At the ωB97X-D3(BJ) level, gaseous Sb4⁻ (doublet, anion of: tetraantimony) shows a shortest Sb-Sb bond length of 2.714 Å and a longest Sb-Sb bond length of 3.324 Å.